DFT results

formula; space group; case; method; remark; result; experiment
fcc silver; -; (111) facet, slab thickness = 21.5 Å; PET-OMat-S (machine-learned potential); -; surface energy 0.69 J/m2; Ag (Fm-3m): mean surface energy 1.14 J/m² (crystal-vapour)
InSb3Te6; Cm; -; PBE+D3(BJ); doubtful; density of states within about 0.2 eV of the Fermi level 0.099 states/eV per atom; -
orthorhombic CrTi2N3; Immm; -; optB86b-vdW; doubtful: it includes the strain energy of another functional's geometry; formation energy -1.50 eV/atom; -
trigonal Hg2SSe; P3m1; point defect Bi_{S} (site 1 of 2), 1 out of 8; r²SCAN; -; "lattice constant a 4.296 Å; lattice constant c 14.24 Å; mean distance from the doped site to its 4 nearest neighbours 2.801 Å; change in volume per atom 2.410 %"; -
calcium molybdate; -; (001) surface slab, ≈8-Å-thick layer; PBE; -; electron affinity 4.23 eV; -
monoclinic InScN2; P2/m; neutral point defect Vac_{In} (site 2 of 2), cell size N_atoms = 24; PBEsol; -; "mean outward shift of the defect site's first shell of neighbours 0.106 Å; largest shift of a host atom 0.115 Å"; -
cubic Ti2LaKO6; Fm-3m; -; SevenNet-l3i5 (machine-learned potential); -; "longitudinal speed of sound in a polycrystal 7.710 km/s; transverse speed of sound in a polycrystal 4.374 km/s; elastic Debye temperature 629.6 K"; -
hexagonal Fe3Ge2; P-6m2; (11-20) facet, slab thickness = 3.9 Å; LDA; -; net magnetic moment 1.32 μB/atom; -
InSn; Cmme; (010) surface, 4.6 Å film; PBE; -; "mean distance to the nearest neighbour 3.164 Å; distance between the film's outermost nuclei 2.250 Å; shortest distance between two atoms 3.119 Å"; -
Ir3Pt; Pmmn; (010) surface, 7.7 Å film; PBE; -; density of states within about 0.2 eV of the Fermi level 1.364 states/eV per atom; -
1T-niobium disulfide; -; neutral point defect Vac_{Nb}, 27-atom simulation cell, +1% equibiaxial strain parallel to (0001); GFN1-xTB (tight binding); doubtful: it relaxed to a cell whose proportions differ from the given one's by over 8%; density of states within about 0.4 eV of the Fermi level 1.082 states/eV per atom; -
KNi2Se2; I4/mmm; -; PBEsol; -; formation energy -0.54 eV/atom; -
monoclinic SnTiS2Se2; P2/m; -; PBE+D3(BJ); -; "lattice constant a 5.696 Å; lattice constant b 3.576 Å; lattice constant c 6.459 Å; density 4.908 g/cm³; mean distance to the nearest neighbour 2.527 Å; β of the conventional cell 91.80 °"; -
Sn2GeSi3N8; Pm; neutral Ge-on-Si antisite (site 3 of 3), 28-atom cell, from the pure elements; PBEsol; -; formation energy 2.23 eV; -
rhombohedral cadmium metastannate; -; -; PBE; -; formation energy -1.42 eV/atom; -
orthorhombic BeZrSi; Cmcm; neutral point defect Be_{Si}, biaxial ε∥ = +0.75%, (10-10) plane in the ordered lattice's basis, cell size 24 atoms; LDA; -; calculated gap between filled and empty levels 0.000 eV; -